DFT results

Crystal  Space group  System  Theory  Remark  Result
NaHClBr  Cm, monoclinic  -  DFT (PBEsol)  -  bulk elastic modulus 14 GPa
PbF3  Fm-3m  (001) surface, 13.5 Å film  hybrid DFT (HSE06)  -  surface energy γ 0.17 J/m²
Co2AlSi2  P-3m1  Ag substituting for Co, 1 in 12  DFT (r2SCAN)  -  electronic DOS in a window of about ±0.4 eV centered on the Fermi energy 0.252 states/eV per atom
RbAlS₂  C2/c, monoclinic  -  PBEsol+D3  -  V/N 26.9 Å^3/atom
Hf5Fe4Cu  P4/mmm  -  PET-OMat-S (machine-learned potential)  without LO-TO splitting  highest Γ-point phonon frequency 235 cm-1
CaGe₂P₂  R3̄m, rhombohedral  -  r2SCAN+rVV10  -  cell parameter a 3.810 angstrom; lattice constant c 24.35 angstrom; calculated density 4.024 g cm⁻³; avg. NN distance rNN 2.572 angstrom; average spacing between neighboring layers 8.117 angstrom
La3Ni2Au2  P-1  -  hybrid DFT (HSE06)  -  V/N 24.1 Å^3/atom
LaScNiS3  P21/m  (010) surface, 7.5 Å film  DFT (r2SCAN)  -  surface energy γ 0.95 J/m²
NaAg2TlSe2  P-3m1  (11-20) surface, 8.9 Å film  WC  -  E_vac − E_VBM 4.55 eV
SrLa₂  P3̄m1, trigonal  (101̄0) surface, t_film = 16.4 Å  HSE12s  -  work function 2.65 eV
Sc₂Rh₅ZnB₂  P4/mbm, tetragonal  substitutional Se on the B site (SeB), 1 out of 8  DFT (r2SCAN)  -  electronic DOS in a window of about ±0.4 eV centered on the Fermi energy 0.331 states/eV per atom
Ag₁₄SnGe  Amm2, orthorhombic  neutral O at an interstitial site (Oᵢ), periodic cell with 32 atoms  hybrid DFT (HSE06)  -  electronic DOS in a window of about ±0.4 eV centered on the Fermi energy 0.250 states/eV per atom
CsIn₃  F222, orthorhombic  substitutional Sn on the In site (SnIn) (6-fold site), 1 out of 18  r2SCAN+rVV10  -  substitutional energy 0.43 eV
YScNi₂Zn  Imm2, orthorhombic  (100) surface, t_film = 10.3 Å  DFT (r2SCAN)  -  calculated band-gap energy 0.00 eV
B₃N₂P  C222, orthorhombic  substitutional C on the N site (CN) (site 3 of 3), 1 out of 8  r2SCAN+D4  -  substitutional energy 2.31 eV
In2PAs  Pmn21  (110) surface, 8.2 Å film  HISS  -  EA 3.89 eV